Calculated properties

Calculations on CH3CH2CHC adsorbed on Ir(100) with rev-vdW-DF2 (remark: this method missed its lab check) yield a formation energy with CH4(g) and H2(g) as reference states of 2.24 eV.

Calculations on the recoil ejection of Hf from the surface of (-111) facet of monoclinic HfO2, bare before replacement of O by 2 Br at 3.1 nm⁻² (outward kick perpendicular to the surface on the Hf atom (5 Hf-O plus 2 Hf-Br surface bonds, 2.43 Å below the top atom), 1.31 nm² supercell at 0 K) with r2SCAN molecular dynamics (remark: not checked against measurements) yield a kinetic energy left in the outward centre-of-mass motion of HfBr2O once free of the surface, estimated for a recoil of 18.97 eV of 1.96 eV, a kinetic energy left in the outward centre-of-mass motion of HfBr2O once free of the surface, estimated for a recoil of 23.85 eV of 5.46 eV and a kinetic energy left in the outward centre-of-mass motion of HfBrO once free of the surface, estimated for a recoil of 32.91 eV of 9.79 eV.

With HISS, we obtain for interstitial H near the interfaces of the HfO2/SiO2 stack on Si(110) (1.8 Å into the amorphous SiO2 from interface 1, the upper (110) face of Si against SiO2, bonded to 1 O at charge +1, bonded to 1 Hf + 1 Si at charge -1) (remark: one site in one model; shallow levels aren't counted; its depth differs with its charge) a stable charge state at the Si VBM of 1 e and a stable defect charge at the n-type limit of the Si gap (E_F = E_CBM) of -1 e.

With HISS, we obtain for a near-interface H_i at the GaN(0001)/Al2SiO5 interface (depth 1.8 Å in GaN from interface 1 between Ga-face (0001) GaN and Al2SiO5, coordinated by 1 N at q = +1, by 1 Ga at q = -1) (remark: one site in one model; shallow levels aren't counted; its depth differs with its charge) a stable charge state at the VBM of GaN of 1 e and a q(E_F = E_CBM), GaN of -1 e.

Calculations on an O atom (bonded to 4 In; to 3 In and 1 Zn without the defect; 2.35 Å from the defect) at an O vacancy with one H 2.6 Å away (charge -1; as H on metal; the missing O was bonded to 3 In and 1 Zn; the metals nearest to the vacant site are Ga at 1.7 Å, In at 1.7 Å, In at 2.5 Å, In at 2.9 Å and Zn at 3.2 Å) in amorphous In-Ga-Zn oxide (In:Ga:Zn = 4:1:1) with HSE06 on r2SCAN geometries (remark: such values missed their lab check; a learned potential made the glass; metals trap two of the electrons, and in HSE06 such forms are almost never as stable as charge +1) yield an oxygen-17 quadrupolar coupling C_Q of -2.36 MHz.

With DD-r2SCAN, we obtain for interstitial F next to interstitial F in InGaZnO4 (space group P2/m) (with its cations ordered, net spin 1 μB at charge -1 and 0 μB at charge -2, in a metastable form at charge -2) (remark: one charge is never the lowest (negative U)) a mass-weighted atomic displacement between the relaxed -1 and -2 charge states of 3.02 amu^½ Å and a maximum atomic displacement between charge states -1 and -2 of 0.23 Å.

With HISS + one-dimensional multiphonon theory with HSE06 coupling, we obtain for a Ti substitutional on In complexed with an In-site vacancy in cubic In2O3 (In sites: CN = 6 to O, d_avg = 2.18 Å, and CN = 6 to O, d_avg = 2.19 Å, M = 1 μB (q = +1), 0 μB (q = 0)) (remark: one charge is never the lowest (negative U); other routes probably dominate; such values missed their lab check badly, and real capture can be far faster) an electron capture cross section by direct multiphonon emission at 300 K for the defect in charge state +1 of 3.9e-17 cm².

Calculations on a C substitutional on P complexed with antisite P on the In sublattice in InP (charge +1, atom: In with 1 C at 2.36 Å and 3 P at 2.57 to 2.63 Å, 2.4 Å from the defect) with r2SCAN ΔSCF (remark: such values missed their lab check, which had only other elements; one k-point can split like atoms by about 0.3 eV) yield an In 3d binding energy shift with respect to the pristine bulk of 0.30 eV, an initial-state In 3d binding-energy shift with respect to the pristine crystal of 0.29 eV and a final-state relaxation contribution to the In 3d BE shift from the perfect-lattice value of 0.01 eV.